compound  symmetry  system  method  remark  result
hydroxylated ZrO₂(1̄11) in the monoclinic phase, with 4.5 bridging OH/nm²  -  reaction O-H* + RuCpEt(CO)2 → O-Ru(C5H5)(CO)2* + C2H6 (RuCpEt(CO)2 = dicarbonyl(cyclopentadienyl)(ethyl)ruthenium), in-plane cell area 1.33 nm²  ωB97M-V//r2SCAN+rVV10  not checked against measurements  ΔE_rxn (separated reactants → adsorbed products) -1.18 eV; reaction energy including product desorption, relative to the separated reactants -0.86 eV; desorption energy of the gaseous by-product 0.32 eV
silicon-rich a-SiN:H ([H] = 13 at.%, cell composition Si₅₂N₅₆H₁₆)  -  reaction Si-N + HF → Si-F + H-N of one molecule with one Si-N bond, for one 1.85 Å Si–N bond chosen for its low-energy transition state, attacked Si coordinated by 4 N, leaving N by 3 Si, Si–N–Si angles 110° and 131° to that bond  PBE0-D3(BJ) on r2SCAN+rVV10 geometries  the glass is a bond-switching model; the molecule splits at another bond first  calculated Γ-point electronic gap of the cell in the reaction's final state 4.02 eV
the gas-phase dissociative electron attachment e⁻ + MgI(NH2) → Mg(NH2) + I⁻  -  -  ωB97M-V//ωB97X-D3(BJ)  not checked against measurements  thermochemical threshold at 0 K 0.60 eV
AlN  P6₃mc, #186  ordered alloy with Fe substituting for 1 of 8 Al atoms, WZ structure, P3m1 Al₇FeN₈ cell, charge state q = 0, (101̄0)[1̄21̄0] shear loading, other σij = 0  DFT (r2SCAN)  -  net magnetic moment of the 16-atom cell under a shear strain of 0% 5 μB; net magnetic moment of the 16-atom cell under a shear strain of 1.4% 5 μB; net magnetic moment of the 16-atom cell under a shear strain of 3.5% 5 μB; net magnetic moment of the 16-atom cell under a shear strain of 7% 5 μB; net magnetic moment of the 16-atom cell under a shear strain of 10.5% 5 μB; net magnetic moment of the 16-atom cell under a shear strain of 14% 5 μB
beta-Si3N4  P63/m  As on Si's site, charge -2, spin 1/2, about C1 symmetry, nucleus: N with 2 Si at 1.71 Å and 1 As at 1.91 Å, 1.91 Å from the atom with the most spin  hybrid DFT (HSE06)  this charge is never the stable one  site-projected net spin of p character (PAW sphere) 0.022 electrons
electron-attachment-induced dissociation of gaseous PBr into Br⁻ and a neutral phosphorus atom  -  -  CCSD(T)//ωB97X-D3(BJ)  not checked against measurements  thermochemical threshold at 0 K -0.66 eV
H/Si(110)  -  reaction H(g) + H* → H2(g) (abstraction by a radical) at a surface Si atom, in-plane supercell area 1.25 nm²  rev-vdW-DF2//r2SCAN+rVV10  not checked against measurements  E_rxn (separated products vs. separated reactants) -1.29 eV; reaction energy from separated reactants to adsorbed products, before desorption -1.34 eV; desorption energy of the gaseous product 0.05 eV
layered hexagonal (held flat) AlN with Lu on 33.3% of the cation sites  -  clamped to the wurtzite phase's (0001) plane at -1% biaxial strain, one quasi-random Al32Lu16N48 cell  r2SCAN+rVV10  the same calculation in HSE06 missed its lab check  calculated band gap (counting any defect levels) 1.9 eV